Calculated properties

r²SCAN ΔSCF on r²SCAN+rVV10 geometries predicts that an N atom (in C6H18HfN3; bonded to 2 C and Hf; one of 2 alike) of the adsorbed product of the step Hf(NMe2)4 → Hf(NMe2)3* + NMe2* on pristine (0001) facet of hexagonal-phase La2O3 (adsorbed at a surface density of 0.83 × 10¹⁴ per cm²) (remark: not checked against measurements; the product may have lower forms) has an initial-state N 1s binding energy shift (vs. N bound to 2 C and Hf in gaseous TDMAH) of -0.66 eV.
r²SCAN ΔSCF on r²SCAN+rVV10 geometries predicts that an N atom (in C4H12NSi; bonded to 2 C and Si, and to Ti of the surface) of the adsorbed product of the step SiMe2(NMe2)2 → SiMe2(NMe2)* + NMe2* on bare TiN(100) (coverage 0.86 per nm²) (remark: not checked against measurements; the product may have lower forms) has an initial-state part of the N 1s shift (relative to N bonded to 2 C and Si in gaseous SiMe2(NMe2)2, after adding the adsorbate-free surface's work function) of 0.71 eV.
r²SCAN ΔSCF on r²SCAN+rVV10 geometries predicts that an N atom (bonded to 2 C and Hf; N-C 1.45 Å, N-Hf 2.05 Å; one of 2 alike) of intact adsorbed Hf(NMe2)4 on Ru(0001) with one fcc-bound H atom per top-layer Ru atom (adsorbed at a surface density of 0.99 × 10¹⁴ per cm²) (remark: not checked against measurements; partly dissociated, with a bond stretched by over 18%; a bond of the surface opens) has a ΔBE_initial(N 1s) vs. N bonded to 2 C and Hf in Hf(NMe2)4(g), with Φ of the adsorbate-free surface added of 1.30 eV.